r2SCAN run on Sc6AgAl5 (Cmmm) finished: CIELAB lightness L* = 80, a* (CIELAB colour) = 1, CIELAB b* = 5, C* = 5
r2SCAN run on tetragonal MgNiAs (P4/nmm, no. 129) finished: CIELAB lightness L* = 64, a* (CIELAB colour) = -4, CIELAB b* = -4, C* = 5
r2SCAN run on tetragonal Ca2Pd2Pt2As3 (I-4m2, no. 119) finished: CIELAB lightness L* = 73, a* (CIELAB colour) = 3, CIELAB b* = 2, C* = 3
r2SCAN+rVV10 run on La8P3SeS4 (R-3m) finished: CIELAB lightness L* = 45, a* (CIELAB colour) = -10, CIELAB b* = -19, C* = 22
r2SCAN run on Mg3HfRh4 (P4/mmm) finished: CIELAB lightness L* = 80, a* (CIELAB colour) = 0.00, CIELAB b* = 6, C* = 6
r2SCAN run on Ag2Au3Zn6 (Cmmm) finished: CIELAB lightness L* = 89, a* (CIELAB colour) = 1, CIELAB b* = 4, C* = 4
r2SCAN run on trigonal Ti4Al2ON (P-3m1, no. 164) finished: CIELAB lightness L* = 77, a* (CIELAB colour) = -2, CIELAB b* = 1, C* = 3
r2SCAN run on tetragonal Pt5HgP (P4/mmm, no. 123) finished: CIELAB lightness L* = 83, a* (CIELAB colour) = -3, CIELAB b* = 5, C* = 6
r2SCAN run on tetragonal Sc4Ir3Pd (P4/mmm, no. 123) finished: CIELAB lightness L* = 77, a* (CIELAB colour) = 5, CIELAB b* = 19, C* = 20
r2SCAN run on tetragonal La2Ta2O5Se2 (I4/mmm, no. 139) finished: CIELAB lightness L* = 39, a* (CIELAB colour) = 0.00, CIELAB b* = -8, C* = 8
r2SCAN run on monoclinic Sr2Ag6ZnGa (C2/m, no. 12) finished: CIELAB lightness L* = 88, a* (CIELAB colour) = -2, CIELAB b* = 1, C* = 2
r2SCAN run on tetragonal MgAg5Zn4 (P4/mmm, no. 123) finished: CIELAB lightness L* = 83, a* (CIELAB colour) = 6, CIELAB b* = 2, C* = 6